otherwise H-saturated Si(110) surface, band of the Si-H stretch of SiH bonded to three Si (2 modes per cell) at the reacting site after the step Cl* + H* → HCl(g) (at two bonded surface atoms (Ge-Cl and Ge-H)), cell area 1.3 nm² by r2SCAN+rVV10 (remark: not checked against measurements; this method's intensities are noisy on Si and Ge, and weak ones by twofold or more; the product may have lower forms) => out-of-plane IR intensity per cell 24 km/mol
SiO2(101) (α-cristobalite, 4.9 single silanols/nm²), band of the O-C stretch of CH3 bonded to O (mixed with the skeletal bend at Si bonded to C and three O; 2 modes per cell) at the reacting site after the step O-H* + SiPh(OMe)3 → O-SiPh(OMe)2* + MeOH, cell area 1.6 nm² by r2SCAN+rVV10 (remark: not checked against measurements; the product may have lower forms) => out-of-plane IR intensity per cell 84 km/mol